hydrogen interstitial (H_i) in low-density amorphous InGaZnO4, density 5.24 g/cc, N = 168 atoms, sample 2 / HISS + transition-state theory with r2SCAN prefactors (remark: a learned potential made the glass; the activation energy is too high, to judge by measurements) / lg(D / cm² s⁻¹) at 100 °C for q = +1 -17.0 / lg(D / cm² s⁻¹) at 200 °C for q = +1 -13.9 / lg(D / cm² s⁻¹) at 300 °C for q = +1 -11.9 / lg(D / cm² s⁻¹) at 400 °C for q = +1 -10.5
hafnium(IV) oxide (HfO2), PKA on the Hf sublattice, monoclinic baddeleyite structure, axes a < b < c, β = 99°, bonded to 7 O, 192-atom cell at 0 K, kicked along [1 0.27 -0.19], 39° from pointing at a bonded neighbour, on a line that passes 0.9 Å from the O atom 4.3 Å ahead / r2SCAN molecular dynamics (remark: this method missed its lab check in oxides; may be off, as a trajectory didn't conserve energy well; the damage lies in a narrow window, as a stronger kick left none; from the kinematics of one head-on collision with a free atom) / E_min of Xe ions to transfer Ed (any surviving defect) 11.7 eV / electron beam energy threshold for any lasting displacement damage 588 keV
B20 cobalt monosilicide in P2_13, #198, Co-site Mg / DFT (PBEsol) (remark: not checked against measurements) / change in defect formation energy at -1.5% volumetric strain under hydrostatic deformation 191 meV / change in defect formation energy at +1.5% volumetric strain under hydrostatic deformation -188 meV / change in defect formation energy at -2% biaxial strain in the (001) plane 326 meV / change in defect formation energy at +2% biaxial strain in the (001) plane -287 meV / strain-induced shift in formation energy, uniaxial stress along [100], ε = -1% 57 meV / strain-induced shift in formation energy, uniaxial stress along [100], ε = +1% -53 meV
diamond cubic elemental silicon, vacancy on the Si sublattice, defect charge +2, carrier-phonon scattering not included / r2SCAN + T-matrix and Boltzmann transport (remark: this method missed its lab check on dopants that give free carriers; the change in the bonds probably reaches beyond the atoms calculated; a lower structure may have been missed; this charge state may not be the stable one; rough, as an atom is too loosely held to be harmonic; sensitive to a small gap between the defect's levels) / concentration of defects at which the phonon thermal conductivity at 300 K falls by 10% 1.5e+18 cm^-3 / concentration of defects at which the phonon thermal conductivity at 300 K falls by 50% 3.1e+19 cm^-3
CH2CO(ads) → CH2(ads) + CO(ads) on Ir(111) / r2SCAN+rVV10//rev-vdW-DF2 (remark: the same calculation in rev-vdW-DF2 missed its lab check) / barrier height from the adsorbed reactant to the transition state 0.60 eV / apparent activation energy relative to the gas-phase reactant -1.59 eV
an isolated pair of neutral Pd and La atoms, lowest electronic state found, classical scattering by the repulsive part of the potential, La striking Pd at rest, by laboratory energy / scalar-relativistic r2SCAN (remark: not checked against measurements) / nuclear stopping cross-section Sn(E) at E = 231 eV 572 eV Å² / nuclear stopping cross-section Sn(E) at E = 692 eV 1160 eV Å² / nuclear stopping cross-section Sn(E) at E = 2305 eV 2270 eV Å² / nuclear stopping cross-section Sn(E) at E = 6916 eV 3710 eV Å²
h-BN in P63/mmc, vacancy of B next to interstitial H, at the measured lattice, charge 0, spin 1, about C2v symmetry, nucleus: B with 3 N at 1.40 to 1.45 Å, 1.4 Å from the atom with the most spin, mean of 2 alike, the lower in isotropic coupling's size of 2 such / r2SCAN on HSE06 geometries / ¹¹B nuclear quadrupole coupling eQV_zz/h 3.51 MHz / site spin magnetisation (Voronoi-cell integration) -0.001 electrons
the reaction CH3CH2OH* → CH3CH2O* + H* on Co(0001) / rev-vdW-DF2 / TS O···H distance (bond cleavage) 1.24 Å / magnitude of the imaginary frequency at the transition state in the rigid-slab approximation 1157 cm⁻¹ / Q_ads^TS (Bader, net) -0.30 e / ΔE_ZPE‡ for the forward reaction -0.19 eV
two-atom system of uncharged S and Cs in free space, best candidate found for the electronic ground state / scalar-relativistic r2SCAN / gap from the lowest to the next electron configuration found with the atoms 0.25 Å apart 0.55 eV / gap from the lowest to the next electron configuration found with the atoms 0.3 Å apart 0.21 eV / gap from the lowest to the next electron configuration found with the atoms 0.4 Å apart 0.51 eV / gap from the lowest to the next electron configuration found with the atoms 0.45 Å apart 0.12 eV / gap from the lowest to the next electron configuration found with the atoms 0.6 Å apart 0.06 eV / gap from the lowest to the next electron configuration found with the atoms 0.9 Å apart 0.98 eV
elemental tantalum (Ta) in Im-3m, #229, unsupported (110) film with a thickness of 1.17 nm, made, slab of 5 atomic layers, ordered O adlayer (6.5 atoms/nm²) on the top surface / PBEsol on rescaled r2SCAN geometries (remark: not checked against measurements) / surface binding energy per adsorbed O atom with respect to ½ O2 (negative if favourable, not ZPE-corrected) -4.84 eV
AbA BcB-stacked WSe2 bilayer at 0° twist, stacking sequence read from the bottom up, capital letters denote anions / rev-vdW-DF2 with spin-orbit coupling (remark: not checked against measurements) / valence band edge Ev(K) relative to the vacuum above the top surface -5.085 eV / proportion of the valence-band-edge state localised in layer 1 from the bottom 1 % / proportion of the valence-band-edge state localised in layer 2 from the bottom 99 % / E_CBM(0.56 Γ→K) − E_vac (top side) -4.014 eV / CBM weight on layer 1 from the bottom 60 % / CBM weight on layer 2 from the bottom 40 %
hydroxylated monoclinic ZrO2(-111), with 4.5 bridging OH per nm², carrying the product of O-H* + RuCp2 → O-Ru(C5H5)* + CpH, reaction Ru(C5H5)* + H2 → RuH* + CpH, surface cell area 1.33 nm², p = 10 Pa / transition-state theory on ωB97M-V//r2SCAN+rVV10 (remark: not checked against measurements; a lower path may exist; the precursor's own reaction is doubtful; the product can fall back, so it assumes a further step that takes 1 s; with estimated vibrations) / log10 of net reaction events per site per second at 150 °C, disregarding competing reactions -25.5 / log10 of net reaction events per site per second at 250 °C, disregarding competing reactions -20.1 / log10 of net reaction events per site per second at 350 °C, disregarding competing reactions -16.6 / log10 of net reaction events per site per second at 450 °C, disregarding competing reactions -15.4